DFT results

* NbW3GeSi7 (P4mm, #99): PET-MAD-S 1.6 (machine-learned potential) Hill shear modulus 161.1 GPa, Hill-averaged Young's modulus 375.7 GPa, elastic stiffness coefficient c11 331.7 GPa, elastic stiffness coefficient c12 108.0 GPa, elastic stiffness coefficient c13 93.44 GPa, elastic stiffness coefficient c33 447.2 GPa
* Ca3SnS4 (P4/mmm): DFT-LDA Hill shear modulus 40.21 GPa, Hill-averaged Young's modulus 100.2 GPa, Poisson's ratio (Hill) 0.246, longitudinal sound velocity vl (polycrystalline) 5.914 km s⁻¹, transverse wave speed cT in a polycrystalline solid 3.430 km s⁻¹
* Pb4CdTe5 (I4/m): GFN1-xTB (tight binding) Hill shear modulus 32.09 GPa, Hill-averaged Young's modulus 84.18 GPa, elastic stiffness coefficient c11 158.3 GPa, elastic stiffness coefficient c12 28.56 GPa, elastic stiffness coefficient c13 15.77 GPa, elastic stiffness coefficient c33 242.8 GPa
* KPN2 (Fd-3m, #227): GGA-PBEsol Hill shear modulus 105.1 GPa, Hill-averaged Young's modulus 262.9 GPa, elastic stiffness coefficient c11 253.7 GPa, elastic stiffness coefficient c12 136.6 GPa, elastic stiffness coefficient c44 155.4 GPa
* Ti6In2CN (Fm-3m): PET-OMAD-S (machine-learned potential) Hill shear modulus 65.46 GPa, Hill-averaged Young's modulus 171.0 GPa, maximum phonon frequency at Γ (simulation cell) 647.4 cm-1, mixing energy relative to Ti3InN and Ti3InC in the Pm-3m structure -3.786 meV atom⁻¹, Poisson's ratio (Hill) 0.306, longitudinal sound velocity vl (polycrystalline) 6.149 km s⁻¹
* barium magnesium fluoride (Ba2MgF6) (I4/mmm, #139): GGA-PBEsol Hill shear modulus 34.16 GPa, Hill-averaged Young's modulus 87.19 GPa, elastic stiffness coefficient c11 131.2 GPa, elastic stiffness coefficient c12 33.29 GPa, elastic stiffness coefficient c13 44.38 GPa
* intermetallic ZrZnInAl (Pmmm, #47): PET-MAD-S 1.6 (machine-learned potential) Hill shear modulus 49.44 GPa, Hill-averaged Young's modulus 125.1 GPa, Poisson's ratio (Hill) 0.265, longitudinal sound velocity vl (polycrystalline) 4.788 km s⁻¹, transverse wave speed cT in a polycrystalline solid 2.707 km s⁻¹, Debye temperature from elastic constants 339.8 K
* TiTaCN (P-6m2, #187): SevenNet-0 (machine-learned potential) Hill shear modulus 97.41 GPa, Hill-averaged Young's modulus 258.5 GPa, elastic stiffness coefficient c11 427.0 GPa, elastic stiffness coefficient c12 159.5 GPa, elastic stiffness coefficient c13 124.0 GPa, elastic stiffness coefficient c33 580.9 GPa
* ordered AlP0.875As0.125 (F-43m, #216): GFN1-xTB (tight binding) Hill shear modulus 36.65 GPa, Hill-averaged Young's modulus 93.40 GPa, elastic stiffness coefficient c11 101.5 GPa, elastic stiffness coefficient c12 52.68 GPa, elastic stiffness coefficient c44 48.17 GPa, Poisson's ratio (Hill) 0.274
* calcium aluminum tantalum oxide (Ca2AlTaO6) (Fm-3m, #225): GGA-PBEsol Hill shear modulus 109.5 GPa, Hill-averaged Young's modulus 275.1 GPa, elastic stiffness coefficient c11 346.9 GPa, elastic stiffness coefficient c12 108.3 GPa, elastic stiffness coefficient c44 103.5 GPa
* HgZn3Se4 (P3m1): PET-OMAD-S (machine-learned potential) Hill shear modulus 22.74 GPa, Hill-averaged Young's modulus 60.25 GPa, elastic stiffness coefficient c11 85.78 GPa, elastic stiffness coefficient c12 43.92 GPa, elastic stiffness coefficient c13 35.89 GPa, elastic stiffness coefficient c33 114.8 GPa
* Ti4VMo3C4 (R3m): PET-MAD-S 1.6 (machine-learned potential) (remark: doubtful: the cell is unstable against strain in DFT) Hill shear modulus 77.11 GPa, Hill-averaged Young's modulus 204.6 GPa, elastic stiffness coefficient c11 337.8 GPa, elastic stiffness coefficient c12 141.2 GPa, elastic stiffness coefficient c13 117.6 GPa, elastic stiffness coefficient c33 343.8 GPa